amorphous TiO2, reaction Ti-O + HF → Ti-F + H-O of one molecule with one Ti-O bond, at one 1.78 Å bond picked for a low transition state, with the attacked Ti bonded to 5 O, and the leaving O to 2 Ti at an angle of 131° to the bond | rev-vdW-DF2 on r2SCAN+rVV10 geometries (remark: barely checked against measurements; a learned potential made the glass; other bonds change too; probably about 0.2 eV too low, to judge by coupled cluster on molecules; the search is unsure in glasses with a metal; includes the molecule's move from another atom, where it may react more easily; the attacked bond doesn't fully break) | activation barrier (from the molecule's lowest state beside the bond): 0.13 eV
strained H/GaN(0001) (ε_∥ = −3.0%, H-covered away from the active site), reaction CH3* + H* → CH4(g) (recombinative desorption) at two neighbouring top atoms (Ga-CH3 and Ga-H), 3/4 ML H, 0.99 nm² supercell | RPBE//r2SCAN+rVV10 (remark: r2SCAN+rVV10 missed its lab check on barriers) | activation barrier: 2.35 eV | reverse barrier (from the adsorbed products): 0.60 eV
amorphous InGaZnO4 with 6.9 OH per 100 Å² of surface, reaction O-H* + Ru(tmm)(CO)3 → O-Ru(CO)3(tmm·H)* (Ru(tmm)(CO)3 = tricarbonyl(trimethylenemethane)ruthenium), cell footprint 1.16 nm² | rev-vdW-DF2//r2SCAN+rVV10 (remark: r2SCAN+rVV10 missed its lab check on barriers; a lower path may exist; one patch of a glass that a learned potential made; the saddle may be that of another motion; the slab has a lower form) | activation barrier (from the adsorbed state): 1.10 eV | transition-state energy (relative to the separated reactants): 0.39 eV
otherwise clean Si(001)-2×1, with its top two layers of Ge, reaction Cl* + H* → HCl(g) (recombinative desorption) at the two atoms of one dimer (Ge-Cl and Ge-H), cell cross-section 2.36 nm² parallel to the surface | RPBE//r2SCAN+rVV10 (remark: r2SCAN+rVV10 missed its lab check on barriers) | activation barrier: 1.44 eV | reverse barrier (from the adsorbed products): 0.17 eV | overall barrier (largest rise from any state to a later one, desorption included): 1.44 eV
NH2/NH-terminated β-Si3N4(0001) (6.0 and 6.0 nm⁻², respectively), etch step (*N)2(*NH)Si(NH2) + HF(g) → (*N)2(*NH)SiF + NH3(g) (HF replacing NH2), simulation cell with a 1.50 nm² cross-section parallel to the surface | ωB97M-V//r2SCAN+rVV10 with a CCSD(T) cluster correction (remark: r2SCAN+rVV10 missed its lab check on barriers) | activation barrier (from the adsorbed state): 0.95 eV | transition-state energy (relative to the separated reactants): 0.32 eV | reverse barrier (from the adsorbed products): 1.60 eV
model native oxide of Cu: Cu2O(100), bridging OH coverage 5.6 per nm², reaction C6H11O* + H2 → C6H12O + H* at a full inhibitor layer of 3-hexyne (bound by hexyne + H* → C6H11*; 2.8 per nm²), cell footprint 1.43 nm² | rev-vdW-DF2//r2SCAN+rVV10 (remark: r2SCAN+rVV10 missed its lab check on layers' densities and losses; an unconfirmed saddle) | activation barrier (from the adsorbed state): 1.00 eV | transition-state energy (relative to the separated reactants): 0.96 eV
bare Ru(0001) surface, reaction Mo(NMe2)4 → C8H23MoN4* + H* (by C-H scission; Mo(NMe2)4 = tetrakis(dimethylamido)molybdenum), cell footprint 1.01 nm² | rev-vdW-DF2//r2SCAN+rVV10 (remark: r2SCAN+rVV10 missed its lab check on barriers; crowded by its periodic images) | activation barrier (from the adsorbed state): 0.30 eV | transition-state energy (relative to the separated reactants): -3.43 eV
(110) surface of silicon with every outermost atom terminated by a single hydrogen atom, etch step (*Si)(*SiH)SiF2 + HF(g) → (*Si)SiF3 + *SiH2 (HF breaking the Si-Si chain bond; once the site has reacted with 1 HF), computational cell spanning 1.25 nm² in the surface plane | HSE06-D3(BJ)//r2SCAN+rVV10 (remark: r2SCAN+rVV10 missed its lab check on barriers) | activation barrier (from the adsorbed state): 1.41 eV | transition-state energy (relative to the separated reactants): 1.16 eV | reverse barrier: 1.72 eV
clean InP(110), reaction AsH2C(CH3)3(g) → AsHC(CH3)3* + H* (dissociative adsorption; AsHC(CH3)3 goes to the In atom and H to the P atom) at two top atoms that surface each other across a trough (bare In and bare P), 1.47 nm² cell | rev-vdW-DF2//r2SCAN+rVV10 (remark: r2SCAN+rVV10 missed its lab check on barriers) | activation barrier (from the adsorbed state): 0.37 eV | transition-state energy (relative to the separated reactants): -0.49 eV | reverse barrier: 0.26 eV
bare wurtzite ZnO(10-10), etch step CH3Cl(g) → CH3 (on 1 O) + Cl (on 2 Zn) (CH3Cl breaking its C-Cl bond), 1.34 nm² cell | r2SCAN+rVV10 (remark: not checked against measurements) | activation barrier (from the adsorbed state): 1.19 eV | transition-state energy (relative to the separated reactants): 0.41 eV | reverse barrier: 2.04 eV
amorphous HfO2 with 6.7 OH per 100 Å² of surface, reaction O-H* + PH3 → O-PH2* + H2, cell footprint 1.19 nm² | rev-vdW-DF2//r2SCAN+rVV10 (remark: r2SCAN+rVV10 missed its lab check on barriers; a lower path may exist; one patch of a glass that a learned potential made) | activation barrier (from the adsorbed state): 2.38 eV | transition-state energy (relative to the separated reactants): 1.88 eV
TiN(111) + 1 ML O (next-layer N sites) + 1/3 ML H (on O), reaction O-H* + Mo(MeCp)(CO)2(NO) → O-Mo(CO)2(NO)* + MeCpH (Mo(MeCp)(CO)2(NO) = dicarbonyl(methylcyclopentadienyl)(nitrosyl)molybdenum), cell footprint 0.93 nm² | r2SCAN+rVV10 (remark: this method missed its lab check on barriers; the path was followed in a higher electronic state) | activation barrier (from the adsorbed state): 1.46 eV | transition-state energy (relative to the separated reactants): 0.54 eV
dehydrated a-SiO2 (1.4 free OH nm⁻², strained and exposed Si), reaction SiHCl3 → SiHCl2* + Cl* (opening one of the surface's Si-O bonds), cell footprint 1.45 nm² | r2SCAN+rVV10 (remark: this method missed its lab check on barriers; one patch of a glass that a learned potential made; the slab has a lower form) | activation barrier (from the adsorbed state): 0.34 eV | transition-state energy (relative to the separated reactants): -0.23 eV
bare Mo(110), reaction Hthd → C11H19O2* + H* (by C-H scission; Hthd = 2,2,6,6-tetramethyl-3,5-heptanedione (enol)), 1.54 nm² cell | optB88-vdW//r2SCAN+rVV10 (remark: r2SCAN+rVV10 missed its lab check on barriers) | activation barrier (from the adsorbed state): 0.76 eV | transition-state energy (relative to the separated reactants): -1.97 eV
otherwise H-covered 4H-SiC(0001) with bilayer steps, reaction GeH4(g) → GeH3* + H* (dissociative adsorption; GeH3 goes to the C atom and H to the Si atom) at an atom of a step's edge and the lower terrace's nearest (bare C and bare Si), 2.62 nm² cell | rev-vdW-DF2//r2SCAN+rVV10 (remark: r2SCAN+rVV10 missed its lab check on barriers; a barrierless path may exist; a lower path may exist) | activation barrier (from the adsorbed state): 0.08 eV | transition-state energy (relative to the separated reactants): -0.14 eV | reverse barrier: 2.92 eV | overall barrier (largest rise from any state to a later one): 0.08 eV
amorphous Al2O3 with 7.2 OH per nm², reaction C6H6N* + H* → aniline at a full inhibitor layer of aniline (bound by aniline + OH* → C6H6N* + H2O; 4.5 per nm²), 1.11 nm² cell | r2SCAN+rVV10 (remark: this method missed its lab check on layers' densities and losses; one patch of a glass that a learned potential made; the slab has a lower form) | activation barrier: 0.21 eV | reaction energy (to the adsorbed products): -0.53 eV | reaction energy (to the separated products): 1.11 eV | desorption energy of the gaseous product: 1.64 eV
Y2Si2O7 with an amorphous structure, reaction Y-O + H2O → Y-OH + H-O of one molecule with one Y-O bond, for one 2.31 Å Y–O linkage taken as typical, its attacked Y having 7 bonds to O and its outgoing O having 1 to Si and 2 to Y, at 87° and 127° to the linkage | PBE0-D3(BJ) on r2SCAN+rVV10 geometries (remark: barely checked against measurements; a learned potential made the glass; other bonds change too; probably about 0.2 eV too low, to judge by coupled cluster on molecules; the search is unsure in glasses with a metal; the highest of 2 saddles; the H passes by way of another atom; includes the molecule's move from another atom, where it may react more easily; the attacked bond doesn't fully break) | activation barrier (from the molecule's lowest state beside the bond): 0.81 eV
clean Ge(001)-(2×1), reaction AsH3(g) → AsH2* + H* (dissociative adsorption) at the two atoms of one dimer (bare Ge and bare Ge), cell cross-section 2.56 nm² parallel to the surface | r2SCAN+rVV10 (remark: this method missed its lab check on barriers) | activation barrier (from the adsorbed state): 0.70 eV | transition-state energy (relative to the separated reactants): -0.12 eV | reverse barrier: 1.64 eV
hydroxylated m-ZrO2(-111), bridging OH coverage 4.5 nm⁻², reaction O-H* + HfCpCl3 → O-Hf(C5H5)Cl2* + HCl (HfCpCl3 = trichloro(cyclopentadienyl)hafnium), cell footprint 1.33 nm² | rev-vdW-DF2//r2SCAN+rVV10 (remark: r2SCAN+rVV10 missed its lab check on barriers; a higher saddle may lie on the way; an unconfirmed saddle; includes a rearrangement of the surface) | activation barrier (from the adsorbed state): 1.38 eV
clean Si(001)-(2×1) with one top-layer P neighbour that is not bonded to the reaction site, at the nearest like site, reaction GeH4(g) → GeH3* + H* (dissociative adsorption) at the two atoms of one dimer (bare Si and bare Si), cell cross-section 2.36 nm² parallel to the surface | RPBE//r2SCAN+rVV10 (remark: r2SCAN+rVV10 missed its lab check on barriers) | activation barrier (from the adsorbed state): 0.35 eV | transition-state energy (relative to the separated reactants): 0.34 eV | reverse barrier: 2.20 eV
amorphous MoO3 with an OH density of 4.1 nm⁻², as a model of native Mo oxide, reaction Ru(C6H6)(chd) → Ru(C6H6)* + chd (Ru(C6H6)(chd) = (benzene)(1,3-cyclohexadiene)ruthenium), cell footprint 1.46 nm² | r2SCAN+rVV10 (remark: this method missed its lab check on barriers; a lower path may exist; from a constrained structure, not a true saddle; one patch of a glass that a learned potential made) | activation barrier (from the adsorbed state): 2.04 eV | transition-state energy (relative to the separated reactants): 0.20 eV
amorphous HfSiO4, reaction Si-O + H2 → Si-H + H-O of one molecule with one Si-O bond, at the bond with the lowest transition state found | r2SCAN+rVV10 (remark: barely checked against measurements; a learned potential made the glass; probably about 0.2 eV too low, to judge by coupled cluster on molecules; the search is unsure in glasses with a metal; the attacked bond doesn't fully break) | activation barrier (from the molecule's lowest state beside the bond): 1.27 eV
LaF3(0001) slab, ligand transfer F* + Hacac → acac* + HF, which hands acac to a top La atom (originally bonded to 9 F), simulation cell with a 1.33 nm² cross-section parallel to the surface | HSE06-D3(BJ)//r2SCAN+rVV10 (remark: r2SCAN+rVV10 missed its lab check on barriers; a higher saddle may lie on the way; a lower path may exist; other bonds change too) | activation barrier (from the adsorbed state): 0.93 eV | transition-state energy (relative to the separated reactants): -0.35 eV | reverse barrier (from the adsorbed products): 0.20 eV
Cu(111) clean surface, reaction MoCl3* → MoCl2* + Cl* (further dissociation; following MoCl5 → MoCl4* + Cl* and then MoCl4* → MoCl3* + Cl*; the grafted Mo is bonded to four Cu of the surface), cell cross-section 0.88 nm² parallel to the surface | rev-vdW-DF2//r2SCAN+rVV10 (remark: not checked against measurements) | activation barrier: 0.37 eV
W(110) with a terrace F density of 0.9 per nm², etch step *WF2 + *F → WF3(g) (the W is an adatom, and takes F from the terrace), simulation cell with a 1.13 nm² cross-section parallel to the surface | RPBE//r2SCAN+rVV10 (remark: not checked against measurements; a higher saddle may lie on the way) | activation barrier: 0.46 eV | reverse barrier (from the adsorbed products): 0.60 eV
clean Si(001)-2×1, with its top layer of Ge, reaction Sn (second layer) + Ge (top layer) → Sn (top layer) + Ge (second layer) (direct exchange between the top two layers; the two bonded atoms swap places directly, with no adatom or vacancy to help), 2.36 nm² cell | r2SCAN+rVV10 (remark: not checked against measurements; a bare dimer is flat rather than buckled in some state) | activation barrier: 1.20 eV | reverse barrier: 1.47 eV | overall barrier (largest rise from any state to a later one): 1.20 eV
bare CoSi2(111), ending in a Si-Co-Si trilayer, etch step HF(g) → F (on 1 Si) + H (on 1 Co and 1 Si) (HF breaking its H-F bond), 1.10 nm² cell | rev-vdW-DF2//r2SCAN+rVV10 (remark: not checked against measurements) | activation barrier (from the adsorbed state): 0.34 eV | transition-state energy (relative to the separated reactants): 0.12 eV | reverse barrier: 1.68 eV
β-ZrF4(-111) slab, ligand transfer F* + Si(CH3)4 → CH3* + SiF(CH3)3, which hands CH3 to a top Zr atom (originally bonded to 6 F), simulation cell with a 1.80 nm² cross-section parallel to the surface | ωB97M-V//r2SCAN+rVV10 (remark: r2SCAN+rVV10 missed its lab check on barriers) | activation barrier (from the adsorbed state): 1.89 eV | transition-state energy (relative to the separated reactants): 1.38 eV | reverse barrier (from the adsorbed products): 1.45 eV | overall barrier (largest rise from any state to a later one, desorption included): 1.89 eV
clean Si0.75Ge0.25(001)-(2×1) surface, pseudomorphically strained to Si (−1.0% strain), reaction AsH3(g) → AsH2* + H* (dissociative adsorption) at the two atoms of one dimer (bare Si and bare Si), cell cross-section 2.36 nm² parallel to the surface | RPBE//r2SCAN+rVV10 (remark: r2SCAN+rVV10 missed its lab check on barriers; one random arrangement of the alloy) | activation barrier (from the adsorbed state): 0.58 eV | transition-state energy (relative to the separated reactants): 0.18 eV | reverse barrier: 1.97 eV
clean NiAl(110) surface, reaction aniline → NHPh* + H* (by N-H scission), cell footprint 0.92 nm² | rev-vdW-DF2//r2SCAN+rVV10 (remark: r2SCAN+rVV10 missed its lab check on barriers) | activation barrier (from the adsorbed state): 1.03 eV | transition-state energy (relative to the separated reactants): 0.05 eV